Simulation summary

Crystal & Space group & Case & Functional & Remark & Formation energy from the elements [eV atom⁻¹] & observed \\
\hline
ordered Sn0.5Ge0.5S & Pmc21, orthorhombic & 2D form, layer count 1 & rev-vdW-DF2 & doubtful: it includes the strain energy of another functional's geometry & -0.35 & - \\
In6C3TeS2 & Cm, monoclinic & - & GGA-PBE & - & 0.31 & - \\
SnSb2Se2Te2 & R3m, rhombohedral & 2D form, layer count 1 & r2SCAN+rVV10 & doubtful: it includes the strain energy of another functional's geometry & -0.19 & - \\
ordered W0.5Mo0.5Te2 & Cm, monoclinic & - & vdW-DF2 & doubtful: it includes the strain energy of another functional's geometry & 0.20 & - \\
ordered ZnS0.5Se0.5 & P3m1, trigonal & - & RPBE & doubtful: it includes the strain energy of another functional's geometry & -0.71 & - \\
SiWN2 & P3m1, trigonal & - & GGA-PBE & doubtful & -0.51 & - \\
W3SeS5 & - & 2D form & GGA-PBEsol & - & -0.85 & - \\
polar orthorhombic hafnium dioxide & Pca21, orthorhombic & - & r²SCAN & doubtful: it includes the strain energy of another functional's geometry & -3.78 & HfO2 (phase not stated): formation enthalpy = -271.5 kcal/mol, or -3.924 eV/atom (298 K) \\
GaAl4AsSb4 & P1 & - & r²SCAN & - & -0.31 & - \\
ordered As2Se1.5S1.5 & - & 2D form & WC & doubtful: it includes the strain energy of another functional's geometry & -0.05 & - \\
Hf2ZrS3Se3 & P3m1, trigonal & - & SCAN & doubtful: it includes the strain energy of another functional's geometry & -1.64 & - \\
ordered Mg0.5Cd0.5I2 & C2/m, monoclinic & 2D form, layer count 1 & PET-OMat-S+D3(BJ) (machine-learned potential) & - & -1.05 & - \\
LiSbTe2 & P-421m & - & r²SCAN & doubtful: it includes the strain energy of another functional's geometry & -0.46 & - \\
Zn3CdCl8 & R-3m & - & rev-vdW-DF2 & - & -1.22 & - \\
Sc2OSSe & P63mc, hexagonal & - & GGA-PBEsol & - & -2.35 & - \\
CaY2Te2Se2 & P2/m, monoclinic & - & GGA-PBEsol & - & -1.70 & - \\
MoPBr & P63mc, hexagonal & - & PET-MAD-S 1.6+D3(BJ) (machine-learned potential) & - & -0.36 & - \\
ordered Hf0.5Zr0.5C & R-3m, rhombohedral & - & PET-OMAD-S (machine-learned potential) & - & -0.97 & - \\
InGaAl2S6 & R3 & - & GGA-PBE & - & -0.77 & - \\
ordered Ta0.25Nb0.75C & R-3m, rhombohedral & - & PET-OMat-S (machine-learned potential) & - & -0.55 & - \\
BaNCSCl & P21/m, monoclinic & - & MACE-MPA-0+D3(BJ) (machine-learned potential) & - & -1.29 & - \\
BaPbSn2O6 & Pmm2, orthorhombic & - & LAK & - & -2.14 & - \\
Sb8S6Te5Se & Pm, monoclinic & - & r2SCAN+D3(BJ) & - & -0.23 & - \\
CaZnBiF & P4/nmm, tetragonal & - & PET-MAD-S 1.6 (machine-learned potential) & - & -1.77 & - \\
ordered MgSe0.25Te0.75 & P3m1, trigonal & - & GGA-PBEsol & doubtful: it includes the strain energy of another functional's geometry & -0.90 & - \\
TaNb5N6 & P-6m2, hexagonal & - & optB88-vdW & doubtful: it includes the strain energy of another functional's geometry & -1.33 & - \\
SnGeSb4Se8 & C2/m, monoclinic & 2D form, layer count 1 & PET-MAD-S 1.6 (machine-learned potential) & doubtful: it includes the strain energy of another functional's geometry & -0.24 & - \\
ordered Sc0.6In0.4N & R-3m, rhombohedral & - & GGA-PBEsol & - & -1.16 & - \\
PdTe2 & Pa-3 & - & GGA-PBEsol & - & -0.32 & PdTe2 (P-3m1): formation enthalpy = -75.75 kJ/mol (298.15 K, solution calorimetry) \\
Ba3Zn3As2TeO14 & P321, trigonal & - & MACE-MPA-0 (machine-learned potential) & - & -2.02 & - \\
Nb2CN & Pmmn, orthorhombic & - & PET-OMAD-S (machine-learned potential) & - & -0.94 & - \\
RbH2CdOI3 & Cc, monoclinic & - & MACE-MPA-0 (machine-learned potential) & - & -1.15 & - \\